Within optB88-vdW//rev-vdW-DF2, Si3H8 adsorbed on Si-terminated NbSi2(10-12) precovered with 5.2 I per nm² (1.53 nm² cell) (remark: the same calculation in rev-vdW-DF2 missed its lab check on clean surfaces; an adsorbed state may be short-lived; it may split as it lands; it binds differently on the clean surface) is found to have a change in adsorbate binding energy from the clean surface (positive = weakened, negative = strengthened) of 0.43 eV.
Ca on the Y site (Ca_Y) in cubic yttrium oxide (space group #206) (charge 0, spin 1/2, on the Y site with 6 O at a mean 2.28 Å, about C1 symmetry, nucleus: O with 3 Y at 2.24 to 2.28 Å and 1 Ca at 2.37 Å, 2.96 Å from the atom with the most spin) was studied in r²SCAN on HSE06 geometries (remark: a lower, rearranged state exists; in a test radical the isotropic part was over 25% off the all-electron value), where its ¹⁷O isotropic hyperfine coupling constant equals -5.07 MHz and its electron–nuclear dipolar coupling constant T for ¹⁷O (A∥ = A_iso + 2T) equals -7.02 MHz.
An O atom (bonded to C and Si, and to Ti of the surface; one of 2 alike) of intact adsorbed Si(nPr)(OMe)3 on hydroxylated anatase TiO2(001), with 4.7 terminal OH per nm² (coverage 0.78 per nm²) was studied in HSE06 ΔSCF on r²SCAN+rVV10 geometries (remark: its lab check passed, but had no case like this; the real surface's full reconstruction is left out), where its binding energy Eb of the oxygen 1s level with respect to the vacuum level of the surface without adsorbates (calibrated to one measured line) equals 537.67 eV and its ΔBE(O 1s) vs. the substrate peak equals 1.92 eV.
Within hybrid DFT (HSE06), a defect pair of N on the C site and Cl on the C site (N_C–Cl_C) in 4H-silicon carbide (in its lowest form at each charge) (remark: not checked against measurements) is found to have a variation in defect formation energy with Fermi level at the top of the valence band, charge state +1, isotropic volume change of -1.5% of 270 meV, a variation in defect formation energy with Fermi level at the top of the valence band, charge state +1, isotropic volume change of +1.5% of -267 meV, a formation energy at -2% (001) biaxial strain relative to the unstrained crystal, charge state +1, Fermi level at the valence band maximum of 714 meV, a formation energy at +2% (001) biaxial strain relative to the unstrained crystal, charge state +1, Fermi level at the valence band maximum of -623 meV, a formation enthalpy change of the defect in charge state +1 with uniaxial loading along [100] to -1% strain, preferred orientation, Fermi energy at the valence-band edge of 121 meV and a formation enthalpy change of the defect in charge state +1 with uniaxial loading along [100] to +1% strain, preferred orientation, Fermi energy at the valence-band edge of -231 meV.
Within DFT (r2SCAN), a defect pair of interstitial H and a vacant Si site (Hᵢ–Va_Si) in alpha-quartz silica (net spin 1 μB at charge -2 and 0 μB at charge -3, in a metastable form at charge -2) (remark: one charge is never the lowest (negative U); an unsure charge correction; such energies were too low in their lab check) is found to have a vertical emission energy for radiative electron capture at charge state -2 of 2.26 eV, a Franck-Condon photoionization energy for electron release from charge -3 of 4.08 eV, a vertical transition energy for radiative hole capture, initial charge state -3 of 2.52 eV and an E_opt (vertical), hole photoionization to the valence band from charge -2 of 4.35 eV.
Within r²SCAN+rVV10, the antipolar Pbca phase of Hf₀.₅Zr₀.₅O₂ (clamped to the polar phase's (011) plane at 0% biaxial strain, in its own lowest orientation, one quasi-random Hf16Zr16O64 cell) (remark: not checked against measurements) is found to have a theoretical bandgap energy of 4.5 eV.
the reaction TiBr4* → TiBr3* + Br* on Al-terminated Al3Ti(110) precovered with 5.7 C2H5 per nm² (1.4 nm² cell) was studied in harmonic transition-state theory on optB88-vdW//rev-vdW-DF2 (remark: the same calculation in rev-vdW-DF2 missed its lab check on clean surfaces' barriers; the barrier may be too high, as the path starts above the reactants' lowest state; the program warned about an electronic state; the layer rearranges into a higher form than its reference, and a lower one may exist; only an estimate, as no saddle converged; may be too fast, as any rise to the separated fragments isn't counted), where its log10 of the forward rate constant in s⁻¹ at 200 °C equals 0.1, its log10 of the forward rate constant in s⁻¹ at 300 °C equals 2.3, its log10 of the forward rate constant in s⁻¹ at 400 °C equals 3.8 and its log10 γ (reaction probability per gas-phase collision with the surface, no blocking by the layer, 300 °C) equals -10.0.
A surface Zr atom (bonded to 6 O, and to N of the adsorbate; 1.3 Å below the adsorbate-free surface's top heavy atom) beside intact adsorbed (3-aminopropyl)triethoxysilane on surface-hydroxylated m-ZrO₂(1̄11) (4.5 OH_br/nm²) (coverage 0.75 per nm²) was studied in r²SCAN on r²SCAN+rVV10 geometries (remark: a bond of the surface opens), where its atoms-in-molecules (AIM) charge on Zr in the ground state equals 2.66 e and its final-state Bader charge of Zr, including the core-hole charge equals 2.69 e.